Formula & Space group & Theory & Result \\
\hline
Ca2Au6Ga & P-3m1 & r²SCAN & gold 5d occupation number per atom 9.8; occupied Au 5d band center relative to the Fermi level -4.65 eV; gallium 4s occupation number per atom 1.4; occupied Ga 4s band center relative to the Fermi level -6.96 eV; gallium 4p occupation number per atom 2.8; occupied Ga 4p band center relative to the Fermi level -3.53 eV \\
Li2CaLuF8 & I-4 & r²SCAN & lutetium 5d occupation number per atom 1.0; occupied Lu 5d band center relative to the Fermi level -2.31 eV; lutetium 4f occupation number per atom 13.9; occupied Lu 4f band center relative to the Fermi level -0.87 eV; fluorine 2p occupation number per atom 5.6; occupied F 2p band center relative to the Fermi level -1.39 eV \\
Y2Pt5Cu5 & Pmmm & r²SCAN & yttrium 4d occupation number per atom 1.9; occupied Y 4d band center relative to the Fermi level -3.23 eV; platinum 5d occupation number per atom 9.1; occupied Pt 5d band center relative to the Fermi level -3.43 eV; copper 3d occupation number per atom 9.7; occupied Cu 3d band center relative to the Fermi level -2.97 eV \\
Pd2HfSb & P4/mmm & r²SCAN & palladium 4d occupation number per atom 9.3; occupied Pd 4d band center relative to the Fermi level -3.74 eV; hafnium 5d occupation number per atom 2.8; occupied Hf 5d band center relative to the Fermi level -3.22 eV; antimony 5s occupation number per atom 1.7; occupied Sb 5s band center relative to the Fermi level -9.54 eV \\
ScMgZrAl & F-43m & r²SCAN & scandium 3d occupation number per atom 2.0; occupied Sc 3d band center relative to the Fermi level -1.38 eV; zirconium 4d occupation number per atom 3.4; occupied Zr 4d band center relative to the Fermi level -1.58 eV; aluminum 3p occupation number per atom 2.8; occupied Al 3p band center relative to the Fermi level -2.27 eV \\
Ce2(CN2)N2 & P-3m1 & r²SCAN & nitrogen 2p occupation number per atom 3.8; mean energy of the filled nitrogen 2p states measured from the valence band edge -2.73 eV \\
MgRh3Si7 & R-3c & r²SCAN & rhodium 4d occupation number per atom 8.4; occupied Rh 4d band center relative to the Fermi level -3.67 eV; silicon 3p occupation number per atom 2.7; occupied Si 3p band center relative to the Fermi level -4.50 eV \\
Ti2Pd3Al & Cmmm & r²SCAN & titanium 3d occupation number per atom 2.8; occupied Ti 3d band center relative to the Fermi level -1.78 eV; palladium 4d occupation number per atom 9.3; occupied Pd 4d band center relative to the Fermi level -3.92 eV; aluminum 3p occupation number per atom 2.4; occupied Al 3p band center relative to the Fermi level -3.76 eV \\
Y3Au2Al9 & Immm & r²SCAN & yttrium 4d occupation number per atom 2.3; occupied Y 4d band center relative to the Fermi level -2.37 eV; gold 5d occupation number per atom 9.5; occupied Au 5d band center relative to the Fermi level -6.17 eV; aluminum 3p occupation number per atom 2.3; occupied Al 3p band center relative to the Fermi level -3.60 eV \\
Li6Mn5O10 & Cm & r2SCAN+U & manganese 3d occupation number per atom 5.0; mean energy of the filled manganese 3d states measured from the valence band edge -4.23 eV; oxygen 2p occupation number per atom 5.2; mean energy of the filled oxygen 2p states measured from the valence band edge -4.17 eV \\
La2Ga3Si & P-6m2 & r²SCAN & gallium 4p occupation number per atom 2.2; occupied Ga 4p band center relative to the Fermi level -2.60 eV; silicon 3p occupation number per atom 2.8; occupied Si 3p band center relative to the Fermi level -3.07 eV \\
Ba3Au2P4 & C2/m & r2SCAN+rVV10 & barium 5p occupation number per atom 6.0; occupied Ba 5p band center relative to the Fermi level -14.05 eV; gold 5d occupation number per atom 9.6; occupied Au 5d band center relative to the Fermi level -5.63 eV; phosphorus 3p occupation number per atom 4.1; occupied P 3p band center relative to the Fermi level -3.89 eV \\
Ti5NbBi2 & I4/mmm & r²SCAN & bismuth 6p occupation number per atom 3.7; occupied Bi 6p band center relative to the Fermi level -3.73 eV \\
Ba4AuAsO & Cmcm & r2SCAN+rVV10 & barium 5p occupation number per atom 5.9; occupied Ba 5p band center relative to the Fermi level -14.18 eV; gold 5d occupation number per atom 9.8; occupied Au 5d band center relative to the Fermi level -4.56 eV; arsenic 4s occupation number per atom 1.8; occupied As 4s band center relative to the Fermi level -9.86 eV \\
Y4AuC2Sb & P-6m2 & r²SCAN & yttrium 4d occupation number per atom 1.9; gold 5d occupation number per atom 9.6; occupied Au 5d band center relative to the Fermi level -5.17 eV; carbon 2p occupation number per atom 3.4; occupied C 2p band center relative to the Fermi level -1.84 eV; antimony 5s occupation number per atom 1.6 \\
RbAgRhF6 & P312 & r²SCAN & fluorine 2p occupation number per atom 5.6; mean energy of the filled fluorine 2p states measured from the valence band edge -4.04 eV \\
ZrPtZn11 & C2/m & r²SCAN & zirconium 4d occupation number per atom 3.8; occupied Zr 4d band center relative to the Fermi level -1.81 eV; platinum 5d occupation number per atom 9.3; occupied Pt 5d band center relative to the Fermi level -3.85 eV; zinc 3d occupation number per atom 10; occupied Zn 3d band center relative to the Fermi level -7.74 eV \\
Ti8Au2C3N3 & P-3m1 & r²SCAN & nitrogen 2p occupation number per atom 4.2; occupied N 2p band center relative to the Fermi level -5.43 eV \\
Cs2Rb3InBr6 & C2/m & r2SCAN+rVV10 & cesium 5p occupation number per atom 6.0; mean energy of the filled cesium 5p states measured from the valence band edge -7.28 eV; rubidium 4p occupation number per atom 6.0; mean energy of the filled rubidium 4p states measured from the valence band edge -9.80 eV; indium 5s occupation number per atom 1.9; mean energy of the filled indium 5s states measured from the valence band edge -2.15 eV \\
Ca6MgGa5 & Cmmm & r²SCAN & gallium 4s occupation number per atom 1.6; occupied Ga 4s band center relative to the Fermi level -5.79 eV; gallium 4p occupation number per atom 2.9; occupied Ga 4p band center relative to the Fermi level -1.37 eV \\
Pt2AuAl & P4/mmm & r²SCAN & platinum 5d occupation number per atom 9.1; occupied Pt 5d band center relative to the Fermi level -3.60 eV; gold 5d occupation number per atom 9.7; occupied Au 5d band center relative to the Fermi level -4.08 eV; aluminum 3p occupation number per atom 2.2; occupied Al 3p band center relative to the Fermi level -5.24 eV \\
TaNiIrGa & I-4m2 & r²SCAN & tantalum 5d occupation number per atom 4.0; occupied Ta 5d band center relative to the Fermi level -3.47 eV; nickel 3d occupation number per atom 8.8; occupied Ni 3d band center relative to the Fermi level -2.45 eV; iridium 5d occupation number per atom 7.9; occupied Ir 5d band center relative to the Fermi level -3.72 eV \\
Zr2IrAl3 & P63/mmc & r²SCAN & zirconium 4d occupation number per atom 3.1; occupied Zr 4d band center relative to the Fermi level -1.87 eV; iridium 5d occupation number per atom 8.0; occupied Ir 5d band center relative to the Fermi level -3.21 eV; aluminum 3p occupation number per atom 2.3; occupied Al 3p band center relative to the Fermi level -3.50 eV \\
ZrPd2Au6 & C2/m & r²SCAN & zirconium 4d occupation number per atom 2.9; occupied Zr 4d band center relative to the Fermi level -3.49 eV; palladium 4d occupation number per atom 9.3; occupied Pd 4d band center relative to the Fermi level -2.94 eV; gold 5d occupation number per atom 9.7; occupied Au 5d band center relative to the Fermi level -4.68 eV \\
CsK2B4PO10 & P-1 & r²SCAN & phosphorus 3p occupation number per atom 1.1; mean energy of the filled phosphorus 3p states measured from the valence band edge -4.72 eV; oxygen 2p occupation number per atom 5.0; mean energy of the filled oxygen 2p states measured from the valence band edge -2.86 eV \\
CaZn2In & Fm-3m & r²SCAN & zinc 3d occupation number per atom 10; occupied Zn 3d band center relative to the Fermi level -7.81 eV; indium 5s occupation number per atom 1.6; occupied In 5s band center relative to the Fermi level -6.12 eV; indium 5p occupation number per atom 3.6; occupied In 5p band center relative to the Fermi level -2.85 eV \\
CH3N5 & P212121 & r2SCAN+rVV10 & carbon 2p occupation number per atom 2.0; mean energy of the filled carbon 2p states measured from the valence band edge -6.67 eV; hydrogen 1s occupation number per atom 0.5; mean energy of the filled hydrogen 1s states measured from the valence band edge -8.17 eV; nitrogen 2p occupation number per atom 3.6; mean energy of the filled nitrogen 2p states measured from the valence band edge -4.92 eV \\
BaAgRu2O8 & C2/m & r²SCAN & silver 4d occupation number per atom 9.6; occupied Ag 4d band center relative to the Fermi level -2.89 eV; barium 5p occupation number per atom 5.9; occupied Ba 5p band center relative to the Fermi level -12.47 eV; ruthenium 4d occupation number per atom 5.4; occupied Ru 4d band center relative to the Fermi level -6.34 eV \\
Ca2Pd4AgSn3 & P-4m2 & r²SCAN & tin 5p occupation number per atom 3.0; occupied Sn 5p band center relative to the Fermi level -2.88 eV \\
Ba3CuSb2O9 & C2/m & r2SCAN+U & barium 5p occupation number per atom 5.9; mean energy of the filled barium 5p states measured from the valence band edge -10.32 eV; copper 3d occupation number per atom 9.1; mean energy of the filled copper 3d states measured from the valence band edge -3.58 eV; antimony 5s occupation number per atom 0.7; mean energy of the filled antimony 5s states measured from the valence band edge -8.19 eV \\
LiCr2F6 & Pc & r2SCAN+U & chromium 3d occupation number per atom 4.1; mean energy of the filled chromium 3d states measured from the valence band edge -3.41 eV; fluorine 2p occupation number per atom 5.7; mean energy of the filled fluorine 2p states measured from the valence band edge -6.57 eV \\
Cs2MnSnTe4 & Fddd & r2SCAN+rVV10 & cesium 5p occupation number per atom 6.0; mean energy of the filled cesium 5p states measured from the valence band edge -8.48 eV; manganese 3d occupation number per atom 5.4; mean energy of the filled manganese 3d states measured from the valence band edge -2.83 eV; tin 5s occupation number per atom 1.4; mean energy of the filled tin 5s states measured from the valence band edge -7.81 eV \\